{"formula": "Sr₂Ir₂Cu", "sg": "Immm, #71", "xc": "r2SCAN, with independent particles", "film extinction coefficient at 193 nm": 1.51, "film refractive index at 193 nm": 1.16, "thickness giving an optical density (OD) of 3 at a wavelength of 193 nm [nm]": 74}
{"formula": "L12 YPd₃", "xc": "r2SCAN, with independent particles", "film extinction coefficient at 193 nm": 1.93, "film refractive index at 193 nm": 1.14}
{"formula": "ZrSb", "sg": "P2₁3, #198", "xc": "r2SCAN+rVV10, with independent particles", "film extinction coefficient at 193 nm": 2.62, "film refractive index at 193 nm": 1.55, "thickness giving an optical density (OD) of 3 at a wavelength of 193 nm [nm]": 41}
{"formula": "SrCa3Si2", "sg": "P21/m", "xc": "r2SCAN with the gap of HSE06, with independent particles", "film extinction coefficient at 193 nm": 1.49, "film refractive index at 193 nm": 1.14}
{"formula": "NiSeO₄·H₂O", "sg": "C2/c, #15", "xc": "r2SCAN+U with the gap of HSE06, with independent particles", "film extinction coefficient at 193 nm": 0.33, "film refractive index at 193 nm": 2.31}
{"formula": "zinc-blende indium monobismuthide", "xc": "r2SCAN+rVV10, with independent particles", "film extinction coefficient at 193 nm": 1.87, "film refractive index at 193 nm": 0.72, "thickness giving an optical density (OD) of 3 at a wavelength of 193 nm [nm]": 62}
{"formula": "MoFe2 Laves phase", "sg": "P63/mmc", "xc": "r2SCAN, with independent particles", "film extinction coefficient at 193 nm": 2.28, "film refractive index at 193 nm": 0.86}
{"formula": "spinel iron(II) orthogermanate", "xc": "r2SCAN+U with the gap of HSE06, with independent particles", "film extinction coefficient at 193 nm": 0.62, "film refractive index at 193 nm": 2.12}
{"formula": "K₂Si₂S₅", "sg": "C2/c, #15", "xc": "r2SCAN+rVV10 with the gap of HSE06, with independent particles", "film extinction coefficient at 193 nm": 1.00, "film refractive index at 193 nm": 2.46}
{"formula": "Ca4Bi2O", "sg": "I4/mmm", "xc": "r2SCAN+rVV10 with the gap of HSE06, with independent particles", "film extinction coefficient at 193 nm": 1.90, "film refractive index at 193 nm": 1.27}
{"formula": "Mn₃NiP₂", "sg": "Pmc2₁, #26", "xc": "r2SCAN, with independent particles", "film extinction coefficient at 193 nm": 1.94, "film refractive index at 193 nm": 2.02, "thickness giving an optical density (OD) of 3 at a wavelength of 193 nm [nm]": 54}
{"formula": "Sb₄SeS₂", "sg": "R3̄m, #166", "xc": "r2SCAN+rVV10, with independent particles", "film extinction coefficient at 193 nm": 1.72, "film refractive index at 193 nm": 0.96}
{"formula": "Fe₂TiO₅ (iron(III) titanate)", "sg": "Cmc2₁, #36", "xc": "r2SCAN with the gap of HSE06, with independent particles", "film extinction coefficient at 193 nm": 1.29, "film refractive index at 193 nm": 2.25, "thickness giving an optical density (OD) of 3 at a wavelength of 193 nm [nm]": 81}
{"formula": "LaPd₂Si", "sg": "Pnma, #62", "xc": "r2SCAN, with independent particles", "film extinction coefficient at 193 nm": 1.95, "film refractive index at 193 nm": 1.60, "thickness giving an optical density (OD) of 3 at a wavelength of 193 nm [nm]": 56}
{"formula": "cubic GdNiSb", "xc": "r2SCAN with the gap of HSE06, with independent particles", "film extinction coefficient at 193 nm": 2.53, "film refractive index at 193 nm": 1.83, "thickness giving an optical density (OD) of 3 at a wavelength of 193 nm [nm]": 42}
{"formula": "Mg3Ga3Al", "sg": "Imm2", "xc": "r2SCAN, with independent particles", "film extinction coefficient at 193 nm": 2.03, "film refractive index at 193 nm": 0.25}